Computed values

Cl5Mg4P (space group P-62m) / WC / electron effective mass m* 0.32 mₑ